Computed values

thermal Co ALD on Co(0001) with Co(tmeda)Cl<sub>2</sub> as the precursor and Si<sub>2</sub>H<sub>6</sub> as the co-reactant, doses: 10 Pa for 2 s then 100 Pa for 10 s, with 5 s purges, tmeda: tetramethylethylenediamine / a mean-field microkinetic model on rev-vdW-DF2 (worse than guessing on published processes) (remark: this model missed its lab check; the model has no sink for the precursor's carbon, so any that stays limits growth; some by-products' volatility is assumed; saturation is unsure, as dense layers rebuild the surface; self-limited growth, with solid C favoured; not yet steady) / net GPC (Co, 400 °C): 3.8 atoms/nm²
Nb<sub>2</sub>N (#162), vacancy-assisted Sb migration, on Nb's site, paired with a vacancy of Nb / PBEsol on r2SCAN geometries (remark: the same calculation in r2SCAN missed its lab check) / activation energy of diffusion at a fixed vacancy concentration: 2.65 eV
Si (#227), Na interstitial at the 30° Shockley partial dislocation, Burgers vector 1/6⟨112⟩, line along ⟨110⟩, glide plane (111), core structure: glide set, with its core atoms paired along the line, one defect per 15.4 Å of line / r2SCAN (remark: this method missed its lab check) / defect–dislocation interaction energy, attraction counted as positive, Fermi energy 0.14 eV above the valence band edge: 1.76 eV / defect–dislocation interaction energy, attraction counted as positive, Fermi energy 0.73 eV above the valence band edge: 1.76 eV
a vacancy of In beside an adatom of H in free-standing monolayer InSe / dielectric-dependent range-separated hybrid r2SCAN (remark: a lower state was found; such values missed their lab check) / trap level E<sub>t</sub> − E<sub>v</sub> (2+/0): 0.59 eV / trap depth E<sub>c</sub> − E<sub>t</sub> (2+/0): 2.59 eV / vacuum-aligned ε(+2/0): -6.36 eV
bare TiN(100) slab, one impact of a neutral 25 eV Ar atom, incident along the normal, aimed at a point 0.1 Å from the highest Ti atom, on a line that passes 0.10 Å from Ti 0.2 Å below the top and 0.10 Å from N 2.2 Å below the top, slab at 0 K, at the moment of the greatest force on the projectile / r2SCAN molecular dynamics (remark: one trajectory, not a mean) / force acting on the projectile: 54.1 eV/Å / internuclear distance between the projectile and the closest Ti atom: 1.53 angstrom / vertical distance of the projectile below the host's top atom (negative above it): -1.18 angstrom / kinetic energy E<sub>kin</sub> of the bombarding particle: 2.54 eV
alpha-Al2O3 (R-3c), C on O's site next to C on O's site, charge +1, spin 1/2, about C1 symmetry, nucleus: Al with 5 O at 1.86 to 1.97 Å and 1 C at 2.04 Å, 2.78 Å from the atom with the most spin / PBEsol on HSE06 geometries (remark: the isotropic part lacks core polarization) / ²⁷Al Fermi contact coupling A<sub>iso</sub>: 119 MHz / ²⁷Al dipolar hyperfine coupling b (A<sub>∥</sub> = a<sub>iso</sub> + 2b): 7.73 MHz
amorphous Ga-Zn oxide (Ga:Zn = 1:1), Zn atom (bonded to 4 O; 3.46 Å from the defect) at an O vacancy (charge 0; the missing O was bonded to 2 Ga and 1 Zn; nearest metals Ga at 1.2 Å, Ga at 1.6 Å, Zn at 2.1 Å, Zn at 2.8 Å and Ga at 3.2 Å) / HSE06 on r2SCAN geometries (remark: such values missed their lab check; a learned potential made the glass) / C_Q(⁶⁷Zn): -29.1 MHz
Al (#225), substitutional Ga (Al site) at the 1/2⟨110⟩ dislocation of 60° character, Burgers vector 1/2⟨110⟩, line along ⟨110⟩, glide plane (111), one defect per 8.5 Å of line / RPBE on PBEsol geometries (remark: the same calculation in r2SCAN missed its lab check) / binding energy to the dislocation (positive = attractive): 0.11 eV
ZnO (P63mc), wurtzite structure, in tension along [2-1-13], other stresses relaxed / RPBE / true stress at 1% tensile strain: 1.10 GPa / true stress at 2.5% tensile strain: 2.81 GPa / true stress at 5% tensile strain: 5.62 GPa / true stress at 7.5% tensile strain: 8.42 GPa / true stress at 10% tensile strain: 11.1 GPa / true stress at 12.5% tensile strain: 13.4 GPa
Ru segregant at the Ta-terminated Ir(111)/WC-type TaN(0001) coincidence interface, substituting on the most compressed Ir site, one solute atom per 1.02 nm², matched at 16:13 surface cells, rotated by 13.9°, TaN strained by 2.7% and 2.7% / r2SCAN (remark: not checked against measurements; an idealized interface, with no sites tried inside the TaN) / energy of the segregated solute minus that of the solute on a substitutional site in bulk Ir: 0.05 eV
interstitial B near the interface of HfO2/SiO2 on Si(001) (model 2), 0.0 Å into the amorphous SiO2 from interface 3, the second interface of SiO2 with HfO2, bonded to 2 O at charge +3, bonded to 2 Hf + 1 O at charge -1 / HSE06 (remark: one site in one model; its depth differs with its charge; this method missed its lab check) / isotropic B-11 hyperfine coupling constant of the atom with the largest spin density, charge state +2: 788.7 MHz
α-cristobalite SiO2(101) with 4.9 single silanols per nm², O atom (in C4FeO4; bonded to C; O-C 1.14 Å; one of 2 alike) of the adsorbed product of the step Fe(CO)5 → Fe(CO)4* + CO, coverage 0.61 per nm² / r2SCAN ΔSCF on r2SCAN+rVV10 geometries (remark: not checked against measurements; the product may have lower forms; less sure, as electrons probably drifted into a level that the hole pulls down) / O 1s core-level shift vs. the mean of the 5 O atoms bonded to C in gas-phase Fe(CO)<sub>5</sub>: -0.88 eV / screening contribution to the O 1s CLS with respect to O bonded to C in Fe(CO)<sub>5</sub>(g), averaged over 5 such reference atoms: -0.69 eV